LAK on r2SCAN geometries gives an In atom (bonded to 6 O; 3.96 Å from the defect) at an O vacancy (charge 0; the missing O was bonded to 1 In, 1 Ga and 2 Zn; nearest metals Zn at 2.1 Å, Ga at 2.2 Å, In at 2.3 Å, Zn at 2.4 Å and Zn at 3.0 Å) in low-density a-InGaZnO4 model with ρ = 4.75 g·cm⁻³ (remark: such values missed their lab check, which had only other elements; a learned potential made the glass) a ¹¹⁵In C_Q of 156 MHz. HSE06 on r2SCAN geometries predicts that an In atom (bonded to 5 O; 3.68 Å from the defect) at interstitial H (charge -1; as a hydroxyl; nearest metals Ga at 2.4 Å, Zn at 2.5 Å, In at 2.6 Å, Zn at 2.7 Å and Ga at 3.1 Å) in non-crystalline In–Ga–Zn oxide with [In]:[Ga]:[Zn] = 2:1:1 (remark: such values missed their lab check, which had only other elements; a learned potential made the glass; metals trap two of the electrons, and in HSE06 such forms are almost never as stable as charge +1; includes a lasting rearrangement of the glass) has a ¹¹⁵In C_Q of -218 MHz. LAK on r2SCAN geometries gives an In atom (bonded to 6 O at 2.07 to 2.30 Å) in non-crystalline In–Ga–Zn oxide with [In]:[Ga]:[Zn] = 5:1:3 (pristine, quenched model 2) (remark: such values missed their lab check, which had only other elements; a learned potential made the glass) a ¹¹⁵In C_Q of -207 MHz. LAK on r2SCAN geometries predicts that an In atom (bonded to 6 O; to 4 O without the defect; 3.91 Å from the defect) at interstitial H (charge -1; as a hydroxyl; nearest metals In at 2.5 Å, In at 2.6 Å, In at 2.7 Å, Zn at 2.8 Å and In at 2.8 Å) in amorphous In-Ga-Zn oxide (In:Ga:Zn = 3:1:1) (remark: such values missed their lab check, which had only other elements; a learned potential made the glass; metals trap two of the electrons, and in HSE06 such forms are almost never as stable as charge +1; includes a lasting rearrangement of the glass; the sign means little, as η is near 1) has a ¹¹⁵In C_Q of 129 MHz. HSE06 on r2SCAN geometries predicts that an In atom (bonded to 5 O and 1 H; to 5 O without the defect; 1.88 Å from the defect) at interstitial H (charge -1; as H on metal; nearest metals Zn at 1.8 Å, In at 1.9 Å, Zn at 2.4 Å, In at 3.3 Å and Zn at 3.4 Å) in non-crystalline In–Ga–Zn oxide with [In]:[Ga]:[Zn] = 2:1:2 (remark: such values missed their lab check, which had only other elements; a learned potential made the glass; usually not the lowest form at this charge) has a ¹¹⁵In C_Q of 238 MHz. LAK on r2SCAN geometries predicts that an In atom (neighbours O at 2.09, 2.13, 2.30 and 2.34 Å; H at 1.74 Å; nearest metal Ga at 3.07 Å; 1.74 Å from the defect) at interstitial H (charge -1; as H on metal; nearest metals In at 1.7 Å, Ga at 2.9 Å, In at 3.0 Å, In at 3.4 Å and In at 3.4 Å) in non-crystalline In–Ga–Zn oxide with [In]:[Ga]:[Zn] = 3:1:2 (remark: such values missed their lab check, which had only other elements; a learned potential made the glass; usually not the lowest form at this charge; the sign means little, as η is near 1) has a ¹¹⁵In C_Q of 409 MHz and a quadrupole asymmetry parameter η of 0.93. r2SCAN with semicore states gives an In atom (bonded to 5 O at 2.09 to 2.21 Å) in amorphous In-Ga-Zn oxide (In:Ga:Zn = 4:1:1) (defect-free, quenched sample 1) (remark: such values missed their lab check, which had only other elements; a learned potential made the glass) a ¹¹⁵In C_Q of 136 MHz. r2SCAN meta-GGA gives an In atom (bonded to 5 O; 2.83 Å from the defect) at an O vacancy (charge 0; the missing O was bonded to 3 In; nearest metals In at 1.8 Å, In at 2.2 Å, In at 2.3 Å, In at 2.8 Å and Ga at 3.8 Å) in amorphous In-Ga-O with In:Ga = 3:1 (remark: such values missed their lab check, which had only other elements; a learned potential made the glass; the sign means little, as η is near 1) a ¹¹⁵In C_Q of 68 MHz and a quadrupole asymmetry parameter η of 0.99. r2SCAN meta-GGA predicts that an In atom (bonded to 6 O; 2.92 Å from the defect) at interstitial H (charge -1; as a hydroxyl; nearest metals Zn at 2.3 Å, Zn at 2.5 Å, In at 2.7 Å, In at 2.9 Å and In at 2.9 Å) in amorphous In-Zn-O with In:Zn = 2:1 (remark: such values missed their lab check, which had only other elements; a learned potential made the glass; it may ionize in a larger cell; metals trap two of the electrons, and in HSE06 such forms are almost never as stable as charge +1; includes a lasting rearrangement of the glass) has a ¹¹⁵In C_Q of -303 MHz and a quadrupole asymmetry parameter η of 0.41. r2SCAN meta-GGA predicts that an In atom (bonded to 6 O; 2.24 Å from the defect) at an O vacancy (charge +2; the missing O was bonded to 3 In and 1 Zn; nearest metals In at 2.1 Å, In at 2.2 Å, Zn at 2.4 Å, In at 2.8 Å and Zn at 3.5 Å) in non-crystalline In–Ga–Zn oxide with [In]:[Ga]:[Zn] = 1:1:2 (remark: such values missed their lab check, which had only other elements; a learned potential made the glass; includes a lasting rearrangement of the glass) has a ¹¹⁵In C_Q of 260 MHz and a quadrupole asymmetry parameter η of 0.33. r2SCAN meta-GGA gives an In atom (bonded to 5 O and 1 H; to 5 O without the defect; 1.92 Å from the defect) at interstitial H (charge -1; as H on metal; nearest metals In at 1.9 Å, In at 1.9 Å, In at 2.1 Å, In at 3.0 Å and In at 3.2 Å) in amorphous In-Zn-O with In:Zn = 5:1 (remark: such values missed their lab check, which had only other elements; a learned potential made the glass; usually not the lowest form at this charge) a ¹¹⁵In C_Q of -105 MHz and a quadrupole asymmetry parameter η of 0.47. r2SCAN with semicore states predicts that an In atom (bonded to 6 O at 2.12 to 2.28 Å) in amorphous In-Zn-O with In:Zn = 1:1 (pristine, quenched model 1) (remark: such values missed their lab check, which had only other elements; a learned potential made the glass) has a ¹¹⁵In C_Q of -103 MHz.